First-principles data

PET-MAD-S 1.6 (machine-learned potential) run on ordered Mo1.5W1.5Ge [R32], (1+1) SL finished: θD^el = 403.4 K
PET-OMat-S (machine-learned potential) run on FePd5 [Cmmm] finished: θD^el = 314.2 K
HISS run on ordered Mg0.5Zn0.5S [P3m1], (1+1) SL finished: θD^el = 361.6 K
r²SCAN run on CNZr2 [P4/mmm], (1+1) SL finished: θD^el = 733.9 K
N12 run on BiInSeTe [R3m], (1+1) SL finished: θD^el = 169.5 K
SevenNet-0 (machine-learned potential) run on Ti4Ga2GeC [P-3m1], 1 + 1 superlattice finished: θD^el = 362.7 K
PET-OMat-S (machine-learned potential) run on C2MoV [P3m1], (2+2) SL finished: θD^el = 780.3 K
SevenNet-l3i5 (machine-learned potential) run on ordered Mo0.5W0.5B2 [R3m], (1+1) SL finished: θD^el = 591.0 K